Calculated properties

Task: estimate the r2SCAN+rVV10 result for pyrite-type PtP2.
Answer: net magnetization 0.00 μB per atom

Q: What does r2SCAN meta-GGA give for AgKRb2F6 [I4/m, tetragonal]?
A: The net magnetization is 0.00 μB per atom.

Q: What does r2SCAN meta-GGA give for CaEu4N3 [C2/m]?
A: The net magnetization is 3.61 μB per atom.

Task: estimate the r2SCAN meta-GGA result for HfCuKS3 [Cmcm, orthorhombic].
Answer: net magnetization 0.00 μB per atom

Q: What does r2SCAN meta-GGA give for α-CrF4?
A: The net magnetization is 0.00 μB per atom.

Q: What does r2SCAN meta-GGA give for V4SiB4 [Immm, orthorhombic]?
A: The net magnetization is 0.18 μB per atom.

Q: What does r2SCAN+rVV10 give for ordered Cs1.5Rb0.5O [R-3m, rhombohedral]?
A: The net magnetization is 0.00 μB per atom.

Q: What does GGA-PBE give for Li5Zn2Al [P21/m]?
A: The net magnetization is 0.00 μB per atom.